Computed values

Within rev-vdW-DF2 on r²SCAN+rVV10 geometries, the reaction Si-CH3 + CH3OH → Si-OCH3 + CH4 of one molecule with one Si-CH3 bond in porous OSG (SiCOH) with CH3/Si = 2/3 (Si27C18O45H54 cell) (representative scissile bond of 1.84 Å, attacked Si center bearing 3 O and 1 C, departing C bearing 3 H and 1 Si, angled 109°, 111° and 112° from that bond) (remark: barely checked against measurements; the glass is a bond-switching model; probably about 0.2 eV too low, to judge by coupled cluster on molecules) is found to have a ΔE‡ (relative to the separated gas molecule and glass) of 1.65 eV and an activation barrier ΔE‡ referenced to the molecule's most stable precursor state at the bond of 2.16 eV.
The reaction Al-N + H2S → Al-SH + H-N of one molecule with one Al-N bond in AlN (amorphous) (minimum from a search over such bonds) was studied in r²SCAN on r²SCAN+rVV10 geometries (remark: barely checked against measurements; a learned potential made the glass; probably about 0.2 eV too low, to judge by coupled cluster on molecules; the search is unsure in glasses with a metal; the molecule may have easier ways to react; the attacked bond doesn't fully break), where its ΔE‡ (relative to the separated gas molecule and glass) equals 2.30 eV.
Within rev-vdW-DF2 on r²SCAN+rVV10 geometries, the reaction In-O + NH3 → In-NH2 + H-O of one molecule with one In-O bond in amorphous InGaZnO4 (at one 2.12 Å bond picked for a low transition state, with the attacked In bonded to 6 O, and the leaving O to 1 Zn and 2 In at angles of 116° and 138° to the bond) (remark: barely checked against measurements; a learned potential made the glass; other bonds change too; probably about 0.2 eV too low, to judge by coupled cluster on molecules; the search is unsure in glasses with a metal) is found to have a ΔE‡ (relative to the separated gas molecule and glass) of 1.10 eV.
The reaction P=O + H2 → P(H)-OH of one molecule with one P=O bond in borophosphosilicate glass with three B and two P to 14 Si (modelled as Si28B6P4O75) (at one 1.45 Å bond picked as typical, with the attacked P bonded to O at 1.45, O at 1.57, O at 1.57 and O at 1.58 Å, and the double bond's O to 1 P) was studied in r²SCAN on r²SCAN+rVV10 geometries (remark: barely checked against measurements; the glass is a bond-switching model; probably about 0.2 eV too low, to judge by coupled cluster on molecules), where its ΔE‡ (relative to the separated gas molecule and glass) equals 2.26 eV and its activation barrier ΔE‡ referenced to the molecule's most stable precursor state at the bond equals 2.28 eV.
The reaction As-Se + H2 → As-H + H-Se of one molecule with one As-Se bond in As2Se3 (amorphous) (single reaction site picked for a low TS: breaking bond 2.67 Å, first shell of attacked As 3 Se, first shell of leaving Se 2 As, angle at leaving atom 108°) was studied in r²SCAN+rVV10 (remark: barely checked against measurements; a learned potential made the glass; probably about 0.2 eV too low, to judge by coupled cluster on molecules), where its ΔE‡ (relative to the separated gas molecule and glass) equals 1.19 eV and its activation barrier ΔE‡ referenced to the molecule's most stable precursor state at the bond equals 0.89 eV.
Within HSE06-D3(BJ)//r²SCAN+rVV10, the etch step (*Si)2(*SiI)SiI + Br(g) → (*Si)2SiIBr + *SiI• (Br• breaking the Si-Si dimer bond) on Si(100)-(2×1), with one I on each dimer atom (1.18 nm² cell) (remark: this method missed its lab check on barriers; includes the strain of a crowded layer; semilocal DFT tends to lower or remove radicals' barriers; without the halogen atom's spin-orbit coupling) is found to have a transition-state energy relative to the separated reactants of 0.22 eV.
The reaction Si-CH3 + CH3OH → Si-OCH3 + CH4 of one molecule with one Si-CH3 bond in a-SiC:H with 42 at.% H (modeled as Si40C44H60) (for cleavage of one typical Si–C bond of length 1.88 Å, Si center bound to 4 C, departing C bound to 3 H and 1 Si, angles at C of 106°, 108° and 120° to the bond) was studied in r²SCAN+rVV10 (remark: barely checked against measurements; the glass is a bond-switching model; probably about 0.2 eV too low, to judge by coupled cluster on molecules), where its ΔE‡ (relative to the separated gas molecule and glass) equals 2.28 eV and its activation barrier ΔE‡ referenced to the molecule's most stable precursor state at the bond equals 1.94 eV.
Within r²SCAN on r²SCAN+rVV10 geometries, the reaction Si-O + HBr → Si-Br + H-O of one molecule with one Si-O bond in amorphous silicon oxyfluoride (SiOF) whose F atomic fraction is 7% (represented by Si36F8O68) (for a single 1.62 Å bond selected for its low transition-state energy, attacked Si coordinated by 1 F and 3 O, leaving O by 2 Si, Si–O–Si angle 133°) (remark: barely checked against measurements; the glass is a bond-switching model; probably about 0.2 eV too low, to judge by coupled cluster on molecules) is found to have a ΔE‡ (relative to the separated gas molecule and glass) of 1.27 eV and an activation barrier ΔE‡ referenced to the molecule's most stable precursor state at the bond of 1.34 eV.
Within HSE06-D3(BJ)//r²SCAN+rVV10 with a ωB97M-V cluster correction, the etch step (*O)3Si(OH) + HF(g) + NH3(g) → (*O)3SiF + H2O(g) + NH3(g) (HF replacing OH, with NH3 as the proton's relay) on amorphous SiO2 carrying 2.1 O-bound trimethylsilyl groups and 2.1 OH on each square nanometer (reacting Si initially has O nearest neighbors at 1.60, 1.61, 1.62 and 1.65 Å and loses its bond to the one at 1.62 Å, 1.45 nm² cell) (remark: r2SCAN+rVV10 missed its lab check on barriers; one patch of a glass that a learned potential made; one site of one small amorphous model) is found to have a transition-state energy relative to the separated reactants of -0.37 eV and a reverse barrier height measured from the adsorbed product state of 0.84 eV.
Within r²SCAN+rVV10, the reaction Si-N + H2S → Si-SH + H-N of one molecule with one Si-N bond in Si2N2O (amorphous) (one 1.87 Å Si–N bond selected for low transition-state and low product energies, attacked Si with 1 O and 3 N neighbours, leaving N with 3 Si neighbours at 89° and 153° to the bond) (remark: barely checked against measurements; a learned potential made the glass; probably about 0.2 eV too low, to judge by coupled cluster on molecules; a higher saddle may lie on the way) is found to have a ΔE‡ (relative to the separated gas molecule and glass) of 1.45 eV and an activation barrier ΔE‡ referenced to the molecule's most stable precursor state at the bond of 1.07 eV.
The reaction Si-O + HCl → Si-Cl + H-O of one molecule with one Si-O bond in a-SiOCN (11 at.% H, Si40O40N18C10H14 supercell) (one representative bond, r = 1.66 Å, attacked atom Si (neighbors O ×2, N ×1, C ×1), leaving atom O (neighbors Si ×2, bond angle 120°)) was studied in r²SCAN on r²SCAN+rVV10 geometries (remark: barely checked against measurements; the glass is a bond-switching model; probably about 0.2 eV too low, to judge by coupled cluster on molecules; the highest of 2 saddles), where its ΔE‡ (relative to the separated gas molecule and glass) equals 2.37 eV and its activation barrier ΔE‡ referenced to the molecule's most stable precursor state at the bond equals 2.19 eV.
The reaction Si-N + HBr → Si-Br + H-N of one molecule with one Si-N bond in a-SiBCN (8 at.% H, Si28B24N54C8H10 supercell) (minimum from a search over such bonds) was studied in r²SCAN on r²SCAN+rVV10 geometries (remark: barely checked against measurements; the glass is a bond-switching model; this glass's gap and easiest reactions may be those of defects; probably about 0.2 eV too low, to judge by coupled cluster on molecules; the molecule may have easier ways to react; may be too high, as the bonds picked for it gave no value; the attacked bond doesn't fully break), where its ΔE‡ (relative to the separated gas molecule and glass) equals 7.22 eV.
Within r²SCAN+rVV10, the reaction Y-O + NH3 → Y-NH2 + H-O of one molecule with one Y-O bond in amorphous Y2O3 (at one 2.16 Å bond picked as typical, with the attacked Y bonded to 6 O, and the leaving O to 4 Y at angles of 87°, 100° and 105° to the bond) (remark: barely checked against measurements; a learned potential made the glass; other bonds change too; probably about 0.2 eV too low, to judge by coupled cluster on molecules; the search is unsure in glasses with a metal; the attacked bond doesn't fully break; includes a lasting rearrangement of the glass) is found to have a ΔE‡ (relative to the separated gas molecule and glass) of 1.55 eV.
The reaction Ge-Ge + H2S → Ge-SH + H-Ge of one molecule with one Ge-Ge bond in GeSe (amorphous) (at one 2.5 Å bond picked for a low product and as typical, with the attacked Ge bonded to 3 Se and 1 Ge, and the leaving Ge to 4 Ge at angles of 82°, 107° and 112° to the bond) was studied in rev-vdW-DF2 on r²SCAN+rVV10 geometries (remark: barely checked against measurements; a learned potential made the glass; probably about 0.2 eV too low, to judge by coupled cluster on molecules), where its ΔE‡ (relative to the separated gas molecule and glass) equals 1.54 eV and its activation barrier ΔE‡ referenced to the molecule's most stable precursor state at the bond equals 0.70 eV.
The reaction Si-N + HBr → Si-Br + H-N of one molecule with one Si-N bond in amorphous hydrogenated silicon-rich nitride (SiN:H) with 13 atomic percent hydrogen (simulation cell Si52N56H16) (minimum from a search over such bonds) was studied in r²SCAN+rVV10 (remark: barely checked against measurements; the glass is a bond-switching model; probably about 0.2 eV too low, to judge by coupled cluster on molecules; the molecule may have easier ways to react; the attacked bond doesn't fully break), where its ΔE‡ (relative to the separated gas molecule and glass) equals -0.30 eV.
Within rev-vdW-DF2 on r²SCAN+rVV10 geometries, the reaction Si-O + HCl → Si-Cl + H-O of one molecule with one Si-O bond in borosilicate glass with four B to 15 Si (modelled as Si30B8O72) (mean over 3 typical bonds) (remark: barely checked against measurements; the glass is a bond-switching model; probably about 0.2 eV too low, to judge by coupled cluster on molecules) is found to have a ΔE‡ (relative to the separated gas molecule and glass) of 1.49 eV and an activation barrier ΔE‡ referenced to the molecule's most stable precursor state at the bond of 1.53 eV.
Within rev-vdW-DF2 on r²SCAN+rVV10 geometries, the reaction Al-O + CH3OH → Al-OCH3 + H-O of one molecule with one Al-O bond in amorphous LaAlO3 (at one 1.78 Å bond picked for a low transition state and for a low product, with the attacked Al bonded to 4 O, and the leaving O to 3 Al and 1 La at angles of 91°, 92° and 175° to the bond) (remark: barely checked against measurements; a learned potential made the glass; other bonds change too; probably about 0.2 eV too low, to judge by coupled cluster on molecules; the search is unsure in glasses with a metal; the attacked bond doesn't fully break) is found to have a ΔE‡ (relative to the separated gas molecule and glass) of 0.71 eV and an activation barrier ΔE‡ referenced to the molecule's most stable precursor state at the bond of 0.42 eV.
Within ωB97M-V//r²SCAN+rVV10, the ligand transfer F* + HBr → Br* + HF, which hands Br to a top In atom (originally bonded to 3 O and 3 F) on fluorinated In2O3(111) surface of the bixbyite phase at a F coverage of 3.4 nm⁻² (surface unit cell of 1.78 nm²) (remark: r2SCAN+rVV10 missed its lab check on barriers; a barrierless path may exist) is found to have a transition-state energy relative to the separated reactants of 0.26 eV and an Ea,rev (from the adsorbed products) of 1.40 eV.
The reaction Si-O + HF → Si-F + H-O of one molecule with one Si-O bond in CaMgSi2O6 (amorphous) (at a 1.67 Å scissile bond chosen as representative, where the attacked silicon has 4 O ligands and the leaving oxygen binds 2 Si and 1 Ca at 88° and 111° to the bond) was studied in rev-vdW-DF2 on r²SCAN+rVV10 geometries (remark: barely checked against measurements; a learned potential made the glass; other bonds change too; probably about 0.2 eV too low, to judge by coupled cluster on molecules; the search is unsure in glasses with a metal), where its ΔE‡ (relative to the separated gas molecule and glass) equals 0.56 eV.
Within PBE0-D3(BJ) on r²SCAN+rVV10 geometries, the reaction Ti-O + CH3OH → Ti-OCH3 + H-O of one molecule with one Ti-O bond in TiO2 (amorphous) (one representative bond, d(Ti–O) = 1.97 Å, forming ∠Ti–O–Ti = 102° and 145°, attacked Ti bound to 6 O, leaving O to 3 Ti) (remark: barely checked against measurements; a learned potential made the glass; other bonds change too; probably about 0.2 eV too low, to judge by coupled cluster on molecules; the search is unsure in glasses with a metal; the attacked bond doesn't fully break) is found to have a ΔE‡ (relative to the separated gas molecule and glass) of 3.15 eV.
Within rev-vdW-DF2 on r²SCAN+rVV10 geometries, the reaction Si-C + CH3OH → Si-OCH3 + H-C of one molecule with one Si-C bond in H-free a-SiO_xC_y with 9 at.% C (cell composition Si42C10O64) (r(Si–C) = 1.94 Å, one bond selected for low ETS, attacked Si CN = 3 (O) + 1 (C), leaving C CN = 4 (Si), θ(Si–C–Si) = 106°/110°/114° to this bond) (remark: barely checked against measurements; the glass is a bond-switching model; probably about 0.2 eV too low, to judge by coupled cluster on molecules) is found to have a ΔE‡ (relative to the separated gas molecule and glass) of 0.49 eV and an activation barrier ΔE‡ referenced to the molecule's most stable precursor state at the bond of 1.16 eV.
Within r²SCAN on r²SCAN+rVV10 geometries, the reaction Si-O + NH3 → Si-NH2 + H-O of one molecule with one Si-O bond in amorphous Y2Si2O7 (at one 1.61 Å bond picked for a low transition state, with the attacked Si bonded to 4 O, and the leaving O to 1 Si and 2 Y at angles of 88° and 141° to the bond) (remark: barely checked against measurements; a learned potential made the glass; other bonds change too; probably about 0.2 eV too low, to judge by coupled cluster on molecules; the search is unsure in glasses with a metal; the highest of 2 saddles; the attacked bond doesn't fully break) is found to have a ΔE‡ (relative to the separated gas molecule and glass) of 0.69 eV.
Within r²SCAN+rVV10, the reaction Zn-O + H2O → Zn-OH + H-O of one molecule with one Zn-O bond in ZnSnO3 (amorphous) (at a representative 2.06 Å Zn–O bond, attacked Zn coordinated by 4 O, leaving O by 3 Zn and 1 Sn at 86°, 109° and 118° to the bond) (remark: barely checked against measurements; a learned potential made the glass; other bonds change too; probably about 0.2 eV too low, to judge by coupled cluster on molecules; the search is unsure in glasses with a metal) is found to have a ΔE‡ (relative to the separated gas molecule and glass) of 0.91 eV.
The etch step (*N)2(*NH)Ge(NH2) + HCl(g) → (*N)2(*NH)GeCl + NH3(g) (HCl replacing NH2; Ge in place of the reacting Si atom) on (0001) surface of β-Si3N4 terminated by NH2 (6.0 nm⁻²) and NH (6.0 nm⁻²) (1.50 nm² supercell) was studied in HSE06-D3(BJ)//r²SCAN+rVV10 with a CCSD(T) cluster correction (remark: r2SCAN+rVV10 missed its lab check on barriers; a higher saddle may lie on the way; the saddle covers only a later part of the step), where its transition-state energy relative to the separated reactants equals 0.52 eV.